Calculated properties

HSE gives the Cu-H pair (Cu_Zn–H_i) in zinc monoxide (ZnO) (charge +1, spin 1/2, about Cs symmetry, nucleus: Cu with 3 O at 1.84 to 1.90 Å and 1 H at 1.99 Å, part of the defect and with the most spin) a net spin on the atom (in its Voronoi cell) of 0.715 electrons, a net s spin on the atom (in its PAW sphere) of 0.007 electrons, a net p spin on the atom (in its PAW sphere) of 0.009 electrons and a net d spin on the atom (in its PAW sphere) of 0.690 electrons.
r2SCAN on HSE06 geometries gives Fe in an interstitial position in monoclinic hafnium(IV) oxide (charge 0, spin 1, about C1 symmetry, nucleus: Hf with 7 O at 2.09 to 2.25 Å and 1 Fe at 2.62 Å, 2.62 Å from the atom with the most spin) a net spin on the atom (in its Voronoi cell) of -0.083 electrons.
PBEsol on HSE06 geometries gives the C-O pair (C_Si–O_N) in beta-trisilicon tetranitride (charge -2, spin 1/2, on the N site with 3 Si at a mean 1.74 Å, about C1 symmetry, nucleus: Si with 4 N at 1.72 to 1.77 Å, 3.04 Å from the atom with the most spin) a net spin on the atom (in its Voronoi cell) of 0.028 electrons.
HSE predicts that Se on a lattice site in elemental silicon (Si) (charge +1, spin 1/2, about Td symmetry, nucleus: Se with 4 Si at 2.51 to 2.54 Å, part of the defect, 2.51 Å from the atom with the most spin) has a net spin on the atom (in its Voronoi cell) of 0.027 electrons, a net s spin on the atom (in its PAW sphere) of 0.052 electrons, a net p spin on the atom (in its PAW sphere) of -0.028 electrons and a net d spin on the atom (in its PAW sphere) of 0.001 electrons.
r2SCAN on HSE06 geometries gives the O-H pair (O_N–H_i) in orthorhombic disilicon dinitride oxide (Si2N2O) (space group Cmc21, orthorhombic) (charge +1, spin 1/2, about C1 symmetry, nucleus: Si with 1 O at 1.62 Å and 3 N at 1.72 to 1.73 Å, 2.85 Å from the atom with the most spin) (remark: this charge is never the stable one) a net spin on the atom (in its Voronoi cell) of -0.001 electrons.
HSE predicts that the B-vacancy pair (B_Si–V_Si) in zinc-blende Si0.5Ge0.5 (an ordered alloy, charge -1, spin 1, about Cs symmetry, nucleus: Si with 4 Ge at 2.40 to 2.42 Å, 4.44 Å from the atom with the most spin, mean of 2 alike) has a net spin on the atom (in its Voronoi cell) of 0.057 electrons, a net s spin on the atom (in its PAW sphere) of 0.003 electrons, a net p spin on the atom (in its PAW sphere) of 0.016 electrons and a net d spin on the atom (in its PAW sphere) of 0.003 electrons.
DD-PBE0 on HSE06 geometries gives a Si vacancy in hafnon (hafnium(IV) silicate) (charge -1, spin 1/2, about C1 symmetry, nucleus: Hf with 8 O at 2.08 to 2.26 Å, 3.08 Å from the atom with the most spin) a net spin on the atom (in its Voronoi cell) of 0.003 electrons.
r2SCAN on HSE06 geometries predicts that a vacancy of O next to a vacancy of O in monoclinic ZrO2 (space group P21/c) (charge -1, spin 1/2, on the O site with 4 Zr at a mean 2.21 Å and the O site with 4 Zr at a mean 2.21 Å, about Ci symmetry, nucleus: Zr with 6 O at 2.05 to 2.26 Å, 3.46 Å from the atom with the most spin, mean of 2 alike) has a net spin on the atom (in its Voronoi cell) of 0.017 electrons.
PBEsol on HSE06 geometries gives Al incorporated on the Si sublattice in α-quartz silicon(IV) oxide (space group P3221, trigonal) (charge 0, spin 1/2, about C1 symmetry, nucleus: Si with 4 O at 1.59 to 1.67 Å, 1.67 Å from the atom with the most spin) (remark: HSE06, which gave the structure, may spread the hole too far) a net spin on the atom (in its Voronoi cell) of -0.005 electrons.
HSE predicts that interstitial H next to interstitial H in HfZrO4 (space group Pc) (polar orthorhombic phase, Hf and Zr in alternate (001) planes, charge -1, spin 1/2, about C1 symmetry, nucleus: Zr with 1 H at 2.10 Å and 7 O at 2.10 to 2.37 Å, with the most spin) (remark: this charge is never the stable one) has a net spin on the atom (in its Voronoi cell) of 0.229 electrons, a net s spin on the atom (in its PAW sphere) of 0.024 electrons, a net d spin on the atom (in its PAW sphere) of 0.197 electrons and a net f spin on the atom (in its PAW sphere) of 0.001 electrons.
r2SCAN on HSE06 geometries predicts that Co incorporated on the Ga sublattice in monoclinic gallium sesquioxide (charge +1, spin 1/2, on the Ga site with 6 O at a mean 2.00 Å, about Cs symmetry, nucleus: O with 1 Co at 1.87 Å and 2 Ga at 1.87 to 1.99 Å, 1.87 Å from the atom with the most spin, mean of 2 alike) has a net spin on the atom (in its Voronoi cell) of 0.022 electrons.
PBEsol on HSE06 geometries predicts that interstitial O next to interstitial O in 4H-SiC (space group P63mc) (4H polytype, charge +1, spin 1/2, about Cs symmetry, nucleus: Si with 1 O at 1.71 Å and 3 C at 1.84 to 1.86 Å, 2.53 Å from the atom with the most spin) (remark: this charge is never the stable one) has a net spin on the atom (in its Voronoi cell) of 0.009 electrons.
r2SCAN on HSE06 geometries gives an O vacancy in cubic yttrium sesquioxide (charge -1, spin 1/2, about C1 symmetry, nucleus: Y with 6 O at 2.24 to 2.38 Å, 3.9 Å from the atom with the most spin) a net spin on the atom (in its Voronoi cell) of 0.085 electrons.
HSE gives the Sn-vacancy pair (Sn_In–V_Zn) in monoclinic indium gallium zinc oxide (InGaZnO4) (space group P2/m, monoclinic) (Ga and Zn ordered in rows, charge 0, spin 1/2, on the In site with 6 O at a mean 2.19 Å, about C1 symmetry, nucleus: Sn with 6 O at 2.02 to 2.15 Å, part of the defect, 4.66 Å from the atom with the most spin) (remark: this charge is never the stable one) a net spin on the atom (in its Voronoi cell) of 0.000 electrons.
r2SCAN on HSE06 geometries predicts that a Sn vacancy in rutile tin(IV) oxide (charge -2, spin 1, about Ci symmetry, nucleus: Sn with 6 O at 2.04 to 2.07 Å, 3.96 Å from the atom with the most spin, mean of 2 alike) (remark: this charge is never the stable one) has a net spin on the atom (in its Voronoi cell) of 0.000 electrons.
HSE gives F in an interstitial position in bixbyite diindium trioxide (space group Ia-3, cubic) (charge 0, spin 1/2, about C1 symmetry, nucleus: F with 2 In at 2.12 to 2.17 Å and 1 O at 2.26 Å, part of the defect, 2.26 Å from the atom with the most spin) a net spin on the atom (in its Voronoi cell) of 0.072 electrons, a net s spin on the atom (in its PAW sphere) of 0.002 electrons and a net p spin on the atom (in its PAW sphere) of 0.071 electrons.